Calculated properties

Sc3Ge2N3O4 (I-4m2, #119) by SCAN -> electron effective mass 0.95 electron masses